Calculated properties

| Compound | Symmetry | System | Functional | Remark | Result |
|---|---|---|---|---|---|
| Pd2Al3 | P-3m1 | free-standing 0.63 nm diameter [0001] nanowire, 10 atoms per repeat, as Al6Pd4, 300 K, current along the wire | RPBE on rescaled r2SCAN geometries | not checked against measurements | ballistic conductance (Fermi level shifted by -0.2 eV) 3.22 G₀; ballistic conductance (Fermi level shifted by -0.1 eV) 0.500 G₀; ballistic conductance (Fermi level shifted by +0.1 eV) 0.131 G₀; ballistic conductance (Fermi level shifted by +0.2 eV) 0.883 G₀ |
| Cu3Al | Pmmn | free-standing 0.49 nm diameter [001] nanowire, with the a axis shorter than b, 7 atoms per repeat, as Al2Cu5, 300 K, current along the wire | r2SCAN | not checked against measurements; partly reconstructed from the ideal cut; magnetic here, unlike the bulk, perhaps spuriously; another spin state competes | ballistic conductance (Fermi level shifted by -0.2 eV) 2.39 G₀; ballistic conductance (Fermi level shifted by -0.1 eV) 2.04 G₀; ballistic conductance (Fermi level shifted by +0.1 eV) 1.77 G₀; ballistic conductance (Fermi level shifted by +0.2 eV) 2.86 G₀ |
| ScAl | Pm-3m | free-standing 0.77 nm diameter [111] nanowire, 14 atoms per repeat, as Al7Sc7, 300 K, current along the wire | PBEsol on rescaled r2SCAN geometries | not checked against measurements; partly reconstructed from the ideal cut; very sensitive to the Fermi level | ballistic conductance 2.30 G₀; ballistic conductance per cross-sectional area 0.394 ×10¹⁵ S/m²; ratio to the bulk's ballistic conductance per area 1.05; ratio to the bulk's conductivity (at the same constant relaxation time) 0.662; share of the ballistic conductance in the majority spin channel 47 % |
| orthorhombic PdSi (palladium silicide) | No. 62 | suspended 0.47 nm diameter [010]-oriented nanowire, 4 atoms per repeat, as Pd2Si2, 300 K, current along the wire | PBEsol on rescaled r2SCAN geometries | not checked against measurements; gapped, so only thermal carriers conduct and the value is very unsure | ballistic conductance 0.221 G₀; ballistic conductance per cross-sectional area 0.101 ×10¹⁵ S/m²; ratio to the bulk's ballistic conductance per area 0.202; ratio to the bulk's conductivity (at the same constant relaxation time) 0.134 |
| TiSi | Pnma | free-standing 1.36 nm diameter [010] nanowire, 36 atoms per repeat, as Ti18Si18, 300 K, current along the wire | r2SCAN | not checked against measurements; magnetic here, unlike the bulk, perhaps spuriously; functionals differ widely on its moments; another spin state competes | ballistic conductance 3.44 G₀; ballistic conductance per cross-sectional area 0.182 ×10¹⁵ S/m²; ratio to the bulk's ballistic conductance per area 0.725; ratio to the bulk's conductivity (at the same constant relaxation time) 0.280; share of the ballistic conductance in the majority spin channel 44 % |
| TiN | Fm-3m | free-standing 1.6 nm diameter [100] nanowire, 90 atoms per repeat, as Ti45N45, 300 K, current along the wire | RPBE on rescaled r2SCAN geometries | not checked against measurements | ballistic conductance (Fermi level shifted by -0.2 eV) 21.3 G₀; ballistic conductance (Fermi level shifted by -0.1 eV) 24.2 G₀; ballistic conductance (Fermi level shifted by +0.1 eV) 27.5 G₀; ballistic conductance (Fermi level shifted by +0.2 eV) 26.8 G₀ |
| cubic intermetallic AuAl2 | No. 225 | suspended 0.59 nm diameter [100]-oriented nanowire, 9 atoms per repeat, as Al6Au3, 300 K, current along the wire | PBEsol on rescaled r2SCAN geometries | not checked against measurements; partly reconstructed from the ideal cut; run without spin, though it may be magnetic | ballistic conductance 2.91 G₀; ballistic conductance per cross-sectional area 0.836 ×10¹⁵ S/m²; ratio to the bulk's ballistic conductance per area 1.13; ratio to the bulk's conductivity (at the same constant relaxation time) 0.474 |
| hexagonal Re | No. 194 | suspended 0.65 nm diameter [0001]-oriented nanowire, 10 atoms per repeat, 300 K, current along the wire | PBEsol on rescaled r2SCAN geometries | not checked against measurements | ballistic conductance 6.02 G₀; ballistic conductance per cross-sectional area 1.42 ×10¹⁵ S/m²; ratio to the bulk's ballistic conductance per area 0.928; ratio to the bulk's conductivity (at the same constant relaxation time) 0.719 |